We ran PBEsol ΔSCF on r²SCAN+rVV10 geometries on a Cl atom (bonded to 2 Zr of the surface; one of 2 alike) of the adsorbed product of the step HfCl3* → HfCl2* + Cl* (earlier: HfCl4 dissociates at its bond to Cl) on bare monoclinic ZrO2(-111) (coverage 0.75 per nm²) (remark: not checked against measurements; the product may have lower forms) and found that its core-level Cl 2p3/2 binding-energy shift (relative to Cl bonded to Hf in gaseous HfCl4) is -2.90 eV.
We ran RPBE ΔSCF on r²SCAN+rVV10 geometries on a Cl atom (bonded to Si, and to Ni of the surface; one of 2 alike) of intact adsorbed SiH2Cl2 on bare (010) surface of NiSi (space group Pnma, b < a and b < c) (coverage 0.89 per nm²) (remark: not checked against measurements; the thin slab distorts; the surface is metastable, as it has a lower form; at best metastable, as a reacted form is lower) and found that its core-level Cl 2p3/2 binding-energy shift (relative to Cl bonded to Si in gaseous SiH2Cl2, after adding the adsorbate-free surface's work function) is -3.25 eV.
We ran RPBE ΔSCF on r²SCAN+rVV10 geometries on a Cl atom (bonded to 3 Mo of the surface; one of 2 alike) of the adsorbed product of the step MoCl4* → MoCl3* + Cl* (earlier: MoCl5 dissociates at its bond to Cl) on bare Mo(110) slab (coverage 0.89 per nm²) (remark: not checked against measurements; the product may have lower forms) and found that its core-level Cl 2p3/2 binding-energy shift (relative to Cl bonded to H in gaseous HCl, after adding the adsorbate-free surface's work function) is -3.62 eV.
When a Cl atom (in Cl3MoO; bonded to Mo; Cl-Mo 2.25 Å) of reacted MoOCl4 (split into Cl3MoO (on O and Ti) and Cl (on Ti)) on bare anatase TiO2(101) (coverage 0.86 per nm²) is calculated with r²SCAN ΔSCF on r²SCAN+rVV10 geometries (remark: not checked against measurements; other products may be lower), the core-level Cl 2p3/2 binding-energy shift (relative to Cl bonded to Mo in gaseous MoOCl4) is -1.40 eV, the initial-state part of the Cl 2p3/2 shift (relative to Cl bonded to Mo in gaseous MoOCl4) is -0.11 eV and the final-state (screening) part of the Cl 2p3/2 shift (relative to Cl bonded to Mo in gaseous MoOCl4) is -1.29 eV.
We ran RPBE ΔSCF on r²SCAN+rVV10 geometries on a Cl atom (bonded to W, and to Al and 2 Ru of the surface) of intact adsorbed WCl6 on bare RuAl(110) (coverage 1.00 per nm²) (remark: not checked against measurements; at best metastable, as a reacted form is lower) and found that its core-level Cl 2p3/2 binding-energy shift (relative to Cl bonded to W in gaseous WCl6, after adding the adsorbate-free surface's work function) is -1.56 eV.
We ran HSE06 ΔSCF on r²SCAN+rVV10 geometries on a Cl atom (bonded to Mo; one of 2 alike) of intact adsorbed MoOCl4 on OH-terminated m-HfO2(-111) (terminal OH: 2.3 nm⁻², bridging OH: 2.3 nm⁻²) (coverage 0.76 per nm²) (remark: not checked against measurements; partly dissociated, with a bond stretched by over 18%; a bond of the surface opens; less sure, as electrons probably drifted into a level that the hole pulls down) and found that its core-level Cl 2p3/2 binding-energy shift (relative to Cl bonded to Mo in gaseous MoOCl4) is -2.13 eV.
We ran PBEsol ΔSCF on r²SCAN+rVV10 geometries on a Cl atom (bonded to 3 Ru of the surface) of reacted Si(nPr)Cl3 (split into C3H7Cl2Si (on Ru) and Cl (on Ru)) on bare Ru(0001) slab (coverage 0.99 per nm²) (remark: not checked against measurements; other products may be lower) and found that its core-level Cl 2p3/2 binding-energy shift (relative to Cl bonded to Si in gaseous Si(nPr)Cl3, after adding the adsorbate-free surface's work function) is -1.94 eV.
When a Cl atom (bonded to Al; accepting an H bond from O) of intact adsorbed AlMe2Cl on amorphous SiO2 with 4.1 OH per nm² (coverage 0.69 per nm²) is calculated with PBEsol ΔSCF on r²SCAN+rVV10 geometries (remark: not checked against measurements; one small patch, and a learned potential made the glass; the surface is metastable, as it has a lower form), the core-level Cl 2p3/2 binding-energy shift (relative to Cl bonded to Al in gaseous AlMe2Cl) is -1.07 eV.
When a Cl atom (bonded to Al; accepting 2 H bonds from O) of intact adsorbed AlCl on hydroxylated α-Al2O3(0001), with 15.3 bridging OH per nm² (coverage 0.73 per nm²) is calculated with r²SCAN ΔSCF on r²SCAN+rVV10 geometries (remark: not checked against measurements; partly dissociated, with a bond stretched by over 18%), the core-level Cl 2p3/2 binding-energy shift (relative to Cl bonded to Al in gaseous aluminium monochloride) is -3.86 eV, the initial-state part of the Cl 2p3/2 shift (relative to Cl bonded to Al in gaseous aluminium monochloride) is -2.53 eV and the final-state (screening) part of the Cl 2p3/2 shift (relative to Cl bonded to Al in gaseous aluminium monochloride) is -1.33 eV.
We ran r²SCAN ΔSCF on r²SCAN+rVV10 geometries on a Cl atom (in BCl2; bonded to B, and to Ir of the surface) of reacted BCl3 (split into BCl2 (on Ir) and Cl (on Ir)) on bare Ir(111) slab (coverage 0.98 per nm²) (remark: not checked against measurements; other products may be lower) and found that its core-level Cl 2p3/2 binding-energy shift (relative to Cl bonded to B in gaseous BCl3, after adding the adsorbate-free surface's work function) is -2.16 eV, its initial-state part of the Cl 2p3/2 shift (relative to Cl bonded to B in gaseous BCl3, after adding the adsorbate-free surface's work function) is 1.05 eV and its final-state (screening) part of the Cl 2p3/2 shift (relative to Cl bonded to B in gaseous BCl3, after adding the adsorbate-free surface's work function) is -3.21 eV.
When a Cl atom (bonded to Ta, and to Ti of the surface; one of 4 alike) of intact adsorbed TaCl5 on bare TiN(100) (coverage 0.86 per nm²) is calculated with PBEsol ΔSCF on r²SCAN+rVV10 geometries (remark: not checked against measurements), the core-level Cl 2p3/2 binding-energy shift (relative to Cl bonded to Ta in gaseous TaCl5, 2.32 Å from its heavy neighbour, after adding the adsorbate-free surface's work function) is -3.39 eV.
When a Cl atom (in ClH2Si; bonded to Si, and to Al of the surface) of reacted SiH2Cl2 (split into ClH2Si (on Al and N) and Cl (on Al)) on bare AlN(10-10) (coverage 1.08 per nm²) is calculated with PBEsol ΔSCF on r²SCAN+rVV10 geometries (remark: not checked against measurements; other products may be lower), the core-level Cl 2p3/2 binding-energy shift (relative to Cl bonded to Si in gaseous SiH2Cl2) is -1.46 eV.
We ran r²SCAN ΔSCF on r²SCAN+rVV10 geometries on a Cl atom (bonded to Al) of intact adsorbed AlCl on bare Cu(111) slab (coverage 1.14 per nm²) (remark: not checked against measurements) and found that its core-level Cl 2p3/2 binding-energy shift (relative to Cl bonded to Al in gaseous aluminium monochloride, after adding the adsorbate-free surface's work function) is -1.53 eV, its initial-state part of the Cl 2p3/2 shift (relative to Cl bonded to Al in gaseous aluminium monochloride, after adding the adsorbate-free surface's work function) is 0.49 eV and its final-state (screening) part of the Cl 2p3/2 shift (relative to Cl bonded to Al in gaseous aluminium monochloride, after adding the adsorbate-free surface's work function) is -2.02 eV.
We ran r²SCAN ΔSCF on r²SCAN+rVV10 geometries on a Cl atom (in Cl3Ti; bonded to Ti, and to Ti of the surface; one of 3 alike) of reacted TiCl4 (split into Cl3Ti (on Si and Ti) and Cl (on Ti)) on TiSi2(001) (Strukturbericht C54, clean surface) (coverage 0.64 per nm²) (remark: not checked against measurements; the thin slab distorts; the surface is metastable, as it has a lower form; other products may be lower) and found that its core-level Cl 2p3/2 binding-energy shift (relative to Cl bonded to Ti in gaseous TiCl4, after adding the adsorbate-free surface's work function) is -2.98 eV, its initial-state part of the Cl 2p3/2 shift (relative to Cl bonded to Ti in gaseous TiCl4, after adding the adsorbate-free surface's work function) is -0.81 eV and its final-state (screening) part of the Cl 2p3/2 shift (relative to Cl bonded to Ti in gaseous TiCl4, after adding the adsorbate-free surface's work function) is -2.17 eV.
We ran r²SCAN ΔSCF on r²SCAN+rVV10 geometries on a Cl atom (in ClH3NSi; bonded to Si) of the adsorbed product of the step N-SiHCl2* + NH3 → N-SiHCl(NH2)* + HCl (earlier: SiHCl3 binds at N-H and loses Cl as HCl) on (0001) surface of β-Si3N4 with NH2 and NH coverages of 6.0 and 6.0 nm⁻² (coverage 0.67 per nm²) (remark: not checked against measurements; the product may have lower forms) and found that its core-level Cl 2p3/2 binding-energy shift (relative to Cl bonded to Si in gaseous SiHCl3) is -2.57 eV, its initial-state part of the Cl 2p3/2 shift (relative to Cl bonded to Si in gaseous SiHCl3) is -1.56 eV and its final-state (screening) part of the Cl 2p3/2 shift (relative to Cl bonded to Si in gaseous SiHCl3) is -1.01 eV.
We ran r²SCAN ΔSCF on r²SCAN+rVV10 geometries on a Cl atom (bonded to 3 Co of the surface) of the adsorbed product of the step HfCl4 → HfCl3* + Cl* on bare Co(0001) slab (coverage 1.19 per nm²) (remark: not checked against measurements; the product may have lower forms) and found that its core-level Cl 2p3/2 binding-energy shift (relative to Cl bonded to Hf in gaseous HfCl4, after adding the adsorbate-free surface's work function) is -2.47 eV, its initial-state part of the Cl 2p3/2 shift (relative to Cl bonded to Hf in gaseous HfCl4, after adding the adsorbate-free surface's work function) is 0.46 eV and its final-state (screening) part of the Cl 2p3/2 shift (relative to Cl bonded to Hf in gaseous HfCl4, after adding the adsorbate-free surface's work function) is -2.93 eV.